DFT results

ordered Ba0.5Sr0.5TaO3 (space group Fm-3m) | DFT (r2SCAN) | volume per atom: 13.4 Å³ per atom
CdInF5 (space group C2/c) | DFT (r2SCAN) | volume per atom: 15.7 Å³ per atom
AgZn15O12S4 (space group Cm) | DFT (r2SCAN) | crystallographic density D_x: 5.36 g/cm³ | energy relative to competing phases: 129 meV atom⁻¹ | cohesive energy (E_coh): 3.49 eV atom⁻¹
Pd7Ag6 (space group R-3m) | DFT (r2SCAN) | magnetization M: 0.00 Bohr magnetons per atom